DFT results

a-SiO2 slab with 4.1 surface OH per nm², reaction [C4H7O2]* + MoCl5 → Cl* + [C4H7O2]MoCl4 at a full inhibitor layer of butanoic acid (bound by nPrCOOH + OH* → C4H7O2* + H2O; 3.4 per nm²), in-plane cell area 1.45 nm², pressure of the gas 10 Pa; transition-state theory on HSE06-D3(BJ)//r2SCAN+rVV10 (remark: not checked against measurements; an unconfirmed saddle; one patch of a glass that a learned potential made; the separated products may be too high; the slab has a lower form; with estimated vibrations); log10 of the net rate per site in s⁻¹ at 250 °C, for this reaction in the absence of competing ones -8.4; log10 of the net rate per site in s⁻¹ at 400 °C, for this reaction in the absence of competing ones -6.6; log10 of the net rate per site in s⁻¹ at 550 °C, for this reaction in the absence of competing ones -5.5
bare Ru(0001), reaction CoCp(CO)2 → C7H4CoO2* + H* (by C-H scission; CoCp(CO)2 = dicarbonyl(cyclopentadienyl)cobalt) at a full inhibitor layer of (dimethylamino)trimethylsilane (bound by SiMe3(NMe2) → SiC5H14N* + ½ H2; 1.9 per nm²), 1.57 nm² cell, gas at 10 Pa; transition-state theory on optB88-vdW//r2SCAN+rVV10 (remark: not checked against measurements; from a constrained structure, not a true saddle; the inhibitors move aside, over an unknown barrier; the rate leaves out the wait in a deeper state, so may be far too fast; the top may be a constrained point on the way into the layer; with estimated vibrations); log10 of the net rate per site in s⁻¹ at 150 °C, for this reaction in the absence of competing ones -7.3; log10 of the net rate per site in s⁻¹ at 250 °C, for this reaction in the absence of competing ones -6.1; log10 of the net rate per site in s⁻¹ at 350 °C, for this reaction in the absence of competing ones -5.3
a-Al2O3 slab with 7.2 surface OH per nm², reaction [C3H7O]* + Mo(CO)6 → [C3H7O]Mo(CO)5* + CO at a full inhibitor layer of isopropanol (bound by iPrOH + OH* → C3H7O* + H2O; 3.6 per nm²), less one molecule per cell,, in-plane cell area 1.11 nm², pressure of the gas 10 Pa; transition-state theory on r2SCAN+rVV10 (remark: not checked against measurements; one patch of a glass that a learned potential made; the slab has a lower form; with estimated vibrations); log10 of the net rate per site in s⁻¹ at 150 °C, for this reaction in the absence of competing ones -9.3; log10 of the net rate per site in s⁻¹ at 250 °C, for this reaction in the absence of competing ones -7.6; log10 of the net rate per site in s⁻¹ at 350 °C, for this reaction in the absence of competing ones -6.4
amorphous Si3N4 with 4.3 NH2 and 4.3 NH per nm², reaction CF3COOH → C2O2F3* + H*, 1.16 nm² cell, gas at 10 Pa; transition-state theory on HSE06-D3(BJ)//r2SCAN+rVV10 (remark: r2SCAN+rVV10 missed its lab check on sticking probabilities; its edge-sharing tetrahedra may be unusually reactive; no saddle was found; one patch of a glass that a learned potential made; the product can fall back, so it assumes a further step that takes 1 s; the slab has a lower form); log10 of the net rate per site in s⁻¹ at 150 °C, for this reaction in the absence of competing ones 2.1; log10 of the net rate per site in s⁻¹ at 250 °C, for this reaction in the absence of competing ones -0.9; log10 of the net rate per site in s⁻¹ at 350 °C, for this reaction in the absence of competing ones -3.0; log10 of the net rate per site in s⁻¹ at 450 °C, for this reaction in the absence of competing ones -4.4